Simulation summary

| formula | symmetry | case | observed | method | remark | formation energy [eV per atom] |
|---|---|---|---|---|---|---|
| GeC | P-6m2 | - | - | r²SCAN+rVV10 | doubtful: it includes the strain energy of another functional's geometry | 1.63 |
| sodium gold arsenide (NaAuAs) | P63/mmc, hexagonal | - | - | PET-MAD-S 1.6 (machine-learned potential) | - | -0.37 |
| intermetallic EuCd4Zn | P-62m, hexagonal | - | - | PBE+U | - | -0.21 |
| gallium lutetium oxide (GaLuO3) | R3, rhombohedral | - | - | DFT (PBEsol) | doubtful | -2.62 |
| Ge2PbSi | R3m, rhombohedral | - | - | r²SCAN+rVV10 | doubtful: it includes the strain energy of another functional's geometry | 0.26 |
| GeO2SiSr6 | Pmma, orthorhombic | Pmma order with 67% unlike pairs | - | DFT (PBE) | - | -1.37 |
| B4N3P | Pmm2 | - | - | PET-MAD-S 1.6 (machine-learned potential) | - | -0.71 |
| Co2Pd2SSeTe2 | P3m1, trigonal | - | - | PET-OMat-S (machine-learned potential) | - | -0.18 |
| FGaH2 | P4/mmm, tetragonal | - | - | SevenNet-0 (machine-learned potential) | - | -0.65 |
| indium germanide (In3Ge2) | R-3m, rhombohedral | - | - | DFT (LDA) | - | 0.19 |
| ordered GaAs0.5Sb0.5 | P-4m2, tetragonal | - | - | DFT (PBE) | - | 0.03 |
| CsPt2Se3 | R-3m | - | - | PET-OMat-S+D3(BJ) (machine-learned potential) | - | -0.60 |
| galena (PbS) | Fm-3m | started as rocksalt | formation enthalpy = -0.5203 eV/atom (298 K) | DFT (PBEsol) | - | -0.55 |
| cubic PbTiO3 | Pm-3m | started as Pmmm | PbTiO3 (distorted CaTiO3 type, P4mm): formation enthalpy = -286.5 kcal/mol (298 K) | DFT (PBE) | - | -2.29 |
| niobium aluminum telluride (Nb4AlTe8) | F-43m, cubic | - | - | DFT (r2SCAN) | doubtful: it includes the strain energy of another functional's geometry | -0.55 |
| Sb2Te | P4/nmm | - | - | DFT (LDA) | - | 0.18 |